DFT results

| crystal | symmetry | method | result |
|---|---|---|---|
| RbKNaH₃ | P2₁/m | r2SCAN+SOC | valence spin splitting 0.00 meV; valence spin splitting coefficient α 0.00 eV Å; conduction spin splitting 0.00 meV; conduction spin splitting coefficient α 0.00 eV Å |
| KIn₂Sn₂Cl₇ | Imm2 | r2SCAN+SOC | valence spin splitting 13 meV; conduction spin splitting 230 meV; conduction spin splitting coefficient α 1.3 eV Å |
| Al₂Ge₂O₇ | P2₁/c | r2SCAN+SOC | valence spin splitting 0.00 meV; valence spin splitting coefficient α 0.00 eV Å; conduction spin splitting 0.00 meV; conduction spin splitting coefficient α 0.00 eV Å |
| Ti2Pd2InBi | I-42d | r2SCAN+SOC | valence spin splitting 0.00 meV; conduction spin splitting 20 meV; conduction spin splitting coefficient α 0.32 eV Å |
| RbK₂PdF₅ | P4/mbm | r2SCAN+SOC | valence spin splitting 0.00 meV; valence spin splitting coefficient α 0.00 eV Å; conduction spin splitting 0.00 meV; conduction spin splitting coefficient α 0.00 eV Å |
| ThV₂O₇·2H₂O | P1̄ | r2SCAN+SOC | valence spin splitting 0.00 meV; valence spin splitting coefficient α 0.00 eV Å; conduction spin splitting 0.00 meV; conduction spin splitting coefficient α 0.00 eV Å |
| HgTc₂O₈ | P3̄m1 | r2SCAN+SOC | valence spin splitting 0.00 meV; valence spin splitting coefficient α 0.00 eV Å; conduction spin splitting 0.00 meV; conduction spin splitting coefficient α 0.00 eV Å |
| Sr₇W₄O₁₉ | C2/m | r2SCAN+SOC | valence spin splitting 0.00 meV; valence spin splitting coefficient α 0.00 eV Å; conduction spin splitting 0.00 meV; conduction spin splitting coefficient α 0.00 eV Å |
| VF₅ | P2₁2₁2₁ | r2SCAN+SOC | valence spin splitting 10 meV; conduction spin splitting 1 meV |
| K₂MgBr₂Cl₂ | I4/mmm | r2SCAN+SOC | valence spin splitting 0.00 meV; valence spin splitting coefficient α 0.00 eV Å; conduction spin splitting 0.00 meV; conduction spin splitting coefficient α 0.00 eV Å |
| AgRhS₂ | R3m | r2SCAN+SOC | valence spin splitting 9 meV; conduction spin splitting 13 meV |
| ordered NBr₀.₅Cl₀.₅ | C2/c | r2SCAN+SOC | valence spin splitting 0.00 meV; valence spin splitting coefficient α 0.00 eV Å; conduction spin splitting 0.00 meV; conduction spin splitting coefficient α 0.00 eV Å |